{"compound": "K2MnSe2", "space_group": "Ibam", "method": "r2SCAN meta-GGA", "formation energy per atom [eV atom⁻¹]": -1.30}
{"compound": "C4Nb3Ta2", "space_group": "C2/m", "method": "r2SCAN meta-GGA", "formation energy per atom [eV atom⁻¹]": -0.67}
{"compound": "(021)-oriented Ga2GdNi surface", "space_group": "Cmcm", "method": "r2SCAN meta-GGA", "work function Φ [eV]": 3.49}
{"compound": "MgNiSiO4", "space_group": "Pnma", "method": "r2SCAN+U", "mass density [g/cm^3]": 4.07, "signed distance to the hull of all other phases (positive above) [meV atom⁻¹]": 29}
{"compound": "B1 magnesium telluride", "method": "the study of doping limits (r2SCAN, against HSE06's band edges)", "n-type doping limit (E_CBM − E_F) [eV]": -0.91, "p-type doping limit relative to the valence band maximum [eV]": -0.08, "minimum of the electron and hole doping limits [eV]": -0.91}
{"compound": "CoCu", "space_group": "R-3m", "method": "r2SCAN meta-GGA", "average volume per atom [Å3/atom]": 11.2}
{"compound": "Ca7Ce8H48InRe8", "space_group": "F-43m", "method": "r2SCAN meta-GGA", "average volume per atom [Å3/atom]": 11.0}
{"compound": "tetragonal barium tungsten oxide", "method": "HSE06 hybrid DFT", "theoretical bandgap energy [eV]": 6.34}
{"compound": "(151)-oriented C49 zirconium disilicide surface", "method": "GGA-PBEsol", "specific surface energy [J/m²]": 1.83}
{"compound": "(10-10)-oriented CaCu5-type lanthanum pentanickel surface", "method": "RPBE", "adsorption energy of atomic oxygen at the GGA-RPBE level [eV]": -1.594}
{"compound": "MnSb2O6 (manganese(II) antimonate)", "space_group": "P321", "method": "r2SCAN+U", "mass density [g/cm^3]": 6.13, "signed distance to the hull of all other phases (positive above) [meV atom⁻¹]": -39}
{"compound": "CaSi16Y15", "space_group": "Cmm2", "method": "r2SCAN meta-GGA", "formation energy per atom [eV atom⁻¹]": -0.88}